Calculated properties

formula & space group & case & functional & remark & result \\
\hline
transition state in the aqueous cleavage of the Ge-H bond of Ge(GeH3)3-H (a cluster model of germanium) by water (helped by NH3) & - & 3 further explicit waters, etchant at 1 mol/L, direct path with no adduct; at this point: Ge-O forms, Ge-H breaks and H transfer & B3LYP-D4/C-PCM & - & Ge-H distance (bond to the leaving group) 2.010 Å; magnitude of the imaginary frequency 1217 cm-1; Ge-O distance (forming bond) 1.999 Å; angle between the forming bond and the bond to the leaving group 176 degrees \\
cubic Y2O3 & Ia-3 & Cu on Y's site, on the Y site with 6 O neighbours at a mean 2.28 Å, net spin 1 μB at charge +1 and 2 μB at charge 0, in a metastable form at charge +1 & DD-r²SCAN & may be a broken-symmetry spin state; such values missed their lab check & relaxation energy (charge +1, from the geometry of charge 0) 1.03 eV; Huang Rhys factor (charge +1, from the geometry of charge 0) 29; effective phonon energy (charge +1, along the +1/0 configuration coordinate) 30 meV; relaxation energy (charge 0, from the geometry of charge +1) 1.28 eV; Huang Rhys factor (charge 0, from the geometry of charge +1) 34; effective phonon energy (charge 0, along the +1/0 configuration coordinate) 33 meV \\
an extra Hf atom in amorphous W50Si20N30 & - & relaxed from the largest voids, mean over sites & r²SCAN & a learned potential made the glass & Bader charge of Hf (at the easiest hop's saddle) 1.82 e; Bader volume of Hf (at the easiest hop's saddle) 12.8 Å³; magnetic moment of Hf (at the easiest hop's saddle) 0 μB; distance from Hf to its nearest atom (at the easiest hop's saddle) 2.07 Å \\
adsorbate-free NiAl(110) & - & ordered monolayer of the phosphonic acid C10H6F17O3P (R-PO(OH)2 → RPO3H* + ½ H2, R = 1H,1H,2H,2H-perfluorodecyl), 3.46 molecules per nm², 2 per cell & r²SCAN+rVV10 on rev-vdW-DF2 geometries & not checked against measurements & reaction energy per molecule (from the uncoated surface and the gas, negative if favourable) -3.10 eV; work function of the uncoated surface 4.87 eV \\
Al$_{3}$Ru$_{2}$ & I4/mmm, no. 139 & silicon replacing aluminum, the lowest of the inequivalent sites & optB86b-vdW on r²SCAN geometries & not checked against measurements & solution energy (against bulk Si and bulk Al) -0.20 eV \\
loss of one H atom from adsorbed CH$_{3}$CH$_{2}$CHC to the Co/Si-terminated CoSi$_{2}$(110) surface, leaving CH$_{3}$CHCHC* and H* & - & - & r²SCAN+rVV10//rev-vdW-DF2 & not checked against measurements & reaction energy (each species adsorbed separately) -0.16 eV \\
a-In–Ga–Zn–O with cation ratio In:Ga:Zn = 5:1:6 & - & O atom (of a hydroxyl; neighbours In at 2.12 Å (which has 5 O), In at 2.14 Å (5 O), In at 2.63 Å (6 O); H at 0.991 Å; 0.99 Å from the defect) at interstitial H (charge +1; as a hydroxyl; nearest metals Ga at 2.6 Å, In at 2.7 Å, In at 2.8 Å, In at 2.9 Å and Zn at 3.3 Å), 1 eV broadening, energy scale calibrated to ZnO's measured peak & r²SCAN with half a core hole & not checked against measurements; a learned potential made the glass & peak cross-section of the O K-edge absorption (1st of 4 peaks) 0.75 Mb; peak cross-section of the O K-edge absorption (2nd of 4 peaks) 1.38 Mb; peak cross-section of the O K-edge absorption (3rd of 4 peaks) 0.46 Mb; peak cross-section of the O K-edge absorption (4th of 4 peaks) 0.39 Mb \\
gas-phase reaction Al(CH$_{3}$)$_{2}$Cl + PH$_{3}$ → Al(CH$_{3}$)$_{2}$(PH$_{2}$) + HCl & - & - & r²SCAN-D4//ωB97X-D3(BJ) & the same calculation in ωB97M-V missed its lab check on activation energies; the saddle lies below the separated products & activation enthalpy at 298 K (from separated reactants, singlet path) 87.3 kJ/mol \\
Pd_5 cluster on the bare buckled-dimer Si(100) surface in its p(2×2) cell & - & - & r²SCAN+rVV10 & this method missed its lab check; reactions weren't searched for, so a lower one may exist & energy of a form that breaks surface bonds, relative to the lowest intact form -0.59 eV \\
a-In-Ga-O (cation ratio In:Ga = 1:5) & - & O atom (bonded to 3 Ga at 1.81 to 1.94 Å) (the higher in coupling of 2 such), defect-free, quenched sample 3 & LAK on r²SCAN geometries & such values missed their lab check; a learned potential made the glass & quadrupole coupling C_Q of ¹⁷O 5.96 MHz \\
hydroxylated (111) surface of bixbyite-type In$_{2}$O$_{3}$ with a bridging OH coverage of 3.4 nm⁻² & - & surface O atom (bonded to 3 In, and to Ga of the adsorbate; 0.4 Å below the adsorbate-free surface's top heavy atom) beside the adsorbed product of the step O-GaEt2* + H2O → O-GaEt(OH)* + C2H6 (earlier: GaEt3 binds at O-H and loses Et as C2H6), coverage 0.56 per nm² & PBEsol ΔSCF on r²SCAN+rVV10 geometries & its lab check passed, but had no case like this; the product may have lower forms & core-level O 1s binding energy (from the vacuum level of the adsorbate-free surface, calibrated to one measured line) 534.53 eV; core-level O 1s binding-energy shift (relative to the substrate's own line) 0.47 eV \\
the gas-phase dissociative ionization e⁻ + Hf(NMe2)3(OMe) → Hf(NMe2)2(OMe) + NMe2⁺ (rearranged) + 2 e⁻ & - & - & B2GP-PLYP-D3(BJ)//ωB97X-D3(BJ) & not checked against measurements & thermochemical threshold energy at 0 K 9.88 eV \\
gallium mononitride & - & complex of calcium replacing gallium and magnesium replacing gallium, charge -1, spin 1/2, about Cs symmetry, nucleus: Ga with 4 N at 1.94 to 1.95 Å, 3.35 Å from the atom with the most spin & r²SCAN on HSE06 geometries & the isotropic part lacks core polarization; in a test radical the isotropic part was over 25% off the all-electron value & isotropic ⁶⁹Ga hyperfine coupling a -11.7 MHz; axial ⁶⁹Ga hyperfine coupling b (A∥ = a + 2b) 0.56 MHz \\
hydroxylated (1-102) surface of α-Al$_{2}$O$_{3}$ with OH coverages of 4.1 nm⁻² (terminal) and 4.1 nm⁻² (bridging) & - & C atom (in C2H5S; bonded to 3 H and C) of reacted EtSH (split into C2H5S (on Al) and H (on O)), coverage 0.82 per nm² & r²SCAN ΔSCF on r²SCAN+rVV10 geometries & its lab check passed, but had no case like this; other products may be lower & core-level C 1s binding energy (from the vacuum level of the adsorbate-free surface, calibrated to one measured line) 289.80 eV \\
hexagonal La2O3 & P-3m1 & N on O's site next to Si on La's site, charge +1, spin 1/2, on the O site with 6 La at a mean 2.73 Å, about Cs symmetry, nucleus: Si with 4 O at 1.65 to 1.68 Å, part of the defect, 3.62 Å from the atom with the most spin & DD-PBE0 on HSE06 geometries & this charge is never the stable one; the isotropic part lacks core polarization & isotropic ²⁹Si hyperfine coupling a 0.85 MHz; axial ²⁹Si hyperfine coupling b (A∥ = a + 2b) -0.37 MHz \\
elemental ruthenium & Fm-3m, no. 225 & under a constant hydrostatic pressure of 4 GPa, in shear on (111) along [11-2], other stresses relaxed, stress and strain counted from the hydrostatic state & r²SCAN & past the first instability in r2SCAN & distance between the Ru-Ru neighbours that the load stretches most (at 10.5% shear strain) 2.799 Å; distance between the Ru-Ru neighbours that the load stretches most (at 14% shear strain) 2.850 Å; distance between the Ru-Ru neighbours that the load stretches most (at 17.5% shear strain) 2.905 Å; distance between the Ru-Ru neighbours that the load stretches most (at 21% shear strain) 2.959 Å; distance between the Ru-Ru neighbours that the load stretches most (at 24.5% shear strain) 3.016 Å \\
dissociation Rh(CH$_{2}$CHCH$_{2}$)(CO)* → Rh(CH$_{2}$CHCH$_{2}$)* + CO* on the Si-terminated RhSi(011) surface (MnP structure, axis setting b < a < c) precovered with 15.2 Si atoms per nm² & - & 1.58 nm² cell & r²SCAN+rVV10//rev-vdW-DF2 & this method puts whole depositions too far uphill; the surface itself rearranges & reaction energy (each species adsorbed separately) -0.16 eV \\
hafnium diboride & P6/mmm, no. 191 & potassium diffusing by the vacancy mechanism, on Hf's site, paired with a vacancy of Hf & r²SCAN & not checked against measurements; may not be converged with the cell's size & solute-vacancy binding energy (positive if they attract) -0.58 eV \\
reaction NiCp2(g) + HCHO(g) → Ni(s) + 2 CpH(g) + CO(g) & - & - & optB88-vdW//rev-vdW-DF2 & this method missed its lab check, putting depositions too far uphill & electronic reaction energy -0.55 eV; reaction free energy with each gas at 1 bar (200 °C) -1.30 eV; reaction free energy with each gas at 1 bar (300 °C) -1.45 eV; reaction free energy with each gas at 1 bar (400 °C) -1.59 eV \\
a-Ga-Zn-O (cation ratio Ga:Zn = 5:1) & - & Ga atom (bonded to 5 O; 2.55 Å from the defect) at an O vacancy holding two H (charge +2; as one H on metal and a hydroxyl; the missing O was bonded to 3 Ga; nearest metals Ga at 1.8 Å, Ga at 1.8 Å, Ga at 2.5 Å, Ga at 3.3 Å and Ga at 3.4 Å) & HSE06 on r²SCAN geometries & such values missed their lab check; a learned potential made the glass & quadrupole coupling C_Q of ⁷¹Ga 9.5 MHz \\
amorphous In-Zn oxide (In:Zn = 5:1) & - & O atom (bonded to 3 In and 1 Zn; 3.72 Å from the defect) at an O vacancy (charge +2; the missing O was bonded to 3 In; nearest metals In at 1.9 Å, In at 2.0 Å, In at 2.2 Å, In at 3.7 Å and In at 3.9 Å) & LAK on r²SCAN geometries & such values missed their lab check; a learned potential made the glass & quadrupole coupling C_Q of ¹⁷O 2.61 MHz \\
the aqueous cleavage of the Ge-Si bond of GeH2(SiH3)-SiH3 (a cluster model of SiGe) by HF with H3O⁺ & - & 3 further explicit waters, etchant at 1 mol/L, its parts already together, dissociative path & ωB97M-V/SMD//B3LYP-D4 & this method missed its lab check; no saddle was found, so a constrained structure stands in for it & electronic energy of the second transition state relative to the separated reactants (Ge-F forms and 2 H transfers) 88.5 kJ/mol \\
low-density amorphous InGaZnO$_{4}$ (5.53 g/cm³) & - & O atom (of a hydroxyl; neighbours Ga at 2.03 Å (which has 5 O), In at 2.08 Å (4 O); H at 0.981 Å; 0.98 Å from the defect) at interstitial H (charge +1; as a hydroxyl; nearest metals Ga at 2.4 Å, In at 2.7 Å, Ga at 2.8 Å, Zn at 2.9 Å and In at 3.5 Å), 1 eV broadening, energy scale calibrated to ZnO's measured peak & r²SCAN with a full core hole & such values missed their lab check; a learned potential made the glass & onset of the O K-edge absorption (where the cross-section reaches 0.25 Mb) 532.38 eV; centroid of the O K-edge absorption (over 528 to 548 eV) 539.24 eV; peak energy of the O K-edge absorption (1st of 3 peaks) 532.7 eV; peak energy of the O K-edge absorption (2nd of 3 peaks) 536.6 eV; peak energy of the O K-edge absorption (3rd of 3 peaks) 546.1 eV \\
Ta-site Ga in amorphous TaC & - & mean over sites & PBEsol on r²SCAN geometries & not checked against measurements; a learned potential made the glass; some hops differ from the host atom's; some hops don't start from their lowest state; sites were chosen for an easy hop of the host's atom & binding energy to a neighbouring Ta vacancy (positive if they attract) 0.66 eV \\
reaction TiCpCl3(g) + 17/3 SiH2Cl2(g) → TiSi2(s) + 5/3 CH3CCH(g) + 11/3 SiCl2(g) + 4/3 H2(g) + 7 HCl(g) & - & - & optB88-vdW//rev-vdW-DF2 & this method missed its lab check, putting depositions too far uphill & electronic reaction energy 13.76 eV; reaction free energy with each gas at 1 bar (200 °C) 8.63 eV; reaction free energy with each gas at 1 bar (300 °C) 7.64 eV; reaction free energy with each gas at 1 bar (400 °C) 6.65 eV \\
Ru2Si & Pnma & free-standing 0.87 nm diameter [100] nanowire, 24 atoms per repeat, as Ru16Si8, 300 K, current along the wire & RPBE on rescaled r²SCAN geometries & not checked against measurements; partly reconstructed from the ideal cut & ballistic conductance 2.58 G₀; ballistic conductance per cross-sectional area 0.331 ×10¹⁵ S/m²; ratio to the bulk's ballistic conductance per area 0.661; ratio to the bulk's conductivity (at the same constant relaxation time) 0.668 \\
a-In–Ga–Zn–O with cation ratio In:Ga:Zn = 4:2:3 & - & In atom (with a share of the trapped electrons; neighbours O at 2.09, 2.16 and 2.17 Å; nearest metal In at 2.82 Å; 1.73 Å from the defect) at an O vacancy holding one H (charge -1; as H on metal; the missing O was bonded to 2 In and 2 Zn; nearest metals In at 1.7 Å, In at 2.1 Å, Zn at 2.3 Å, Zn at 2.3 Å and In at 3.2 Å) & r²SCAN & not checked against measurements; a learned potential made the glass; metals trap two of the electrons, and in HSE06 such forms are almost never as stable as charge +1; without the cell's charged background, about 0.2 eV higher per unit of positive charge; with the core hole its sign may differ & initial-state In 1s binding-energy shift (relative to its element's mean in the defect-free film) 0.27 eV; initial-state In 1s binding-energy shift (relative to the same atom without the defect) -0.04 eV \\
the reaction Al(CH3)2Cl* → Al(CH3)2* + Cl* on Al/Sc-terminated Al3Sc(111) precovered with 5.2 I per nm² & - & 1.16 nm² cell & optB88-vdW//rev-vdW-DF2 & the same calculation in rev-vdW-DF2 missed its lab check on clean surfaces' barriers; the layer rearranges into a higher form than its reference, and a lower one may exist; the saddle has no imaginary mode on a rigid slab & activation barrier from the adsorbed reactant 0.40 eV \\
CF$_{2}$ adsorbed on the Ir(100) surface & - & - & rev-vdW-DF2 & this method missed its lab check & formation energy (against HF(g), CH4(g) and H2(g)) 1.54 eV \\
molybdenum interstitial in hydrogenated SiCN glass, 21 at.% hydrogen & - & charge +4, mean over cells' lowest sites & r²SCAN & the glass is a bond-switching model; the guest binds to a flaw of the glass in some cells & Bader charge of Mo 1.69 e; net spin moment 1 μB \\
bare β-Mo$_{2}$N(001) & - & ordered monolayer of the thiol C18H38S (R-SH → RS* + ½ H2, R = octadecyl), 3.69 molecules per nm², 2 per cell & rev-vdW-DF2 & not checked against measurements; r2SCAN+rVV10's magnetism here may be an artefact & work function of the uncoated surface 4.13 eV \\
a-Ga-Zn-O (cation ratio Ga:Zn = 1:2) & - & O atom (bonded to 1 Ga and 3 Zn; 3.16 Å from the defect) at an O vacancy with one H 2.8 Å away (charge -1; as H on metal; the missing O was bonded to 3 Ga; the metals nearest to the vacant site are Ga at 1.5 Å, Ga at 1.6 Å, Ga at 2.5 Å, Zn at 3.3 Å and Zn at 3.7 Å) & r²SCAN & such values missed their lab check; a learned potential made the glass; metals trap two of the electrons, and in HSE06 such forms are almost never as stable as charge +1 & quadrupole coupling C_Q of ¹⁷O -1.71 MHz; field-gradient asymmetry η 0.41 \\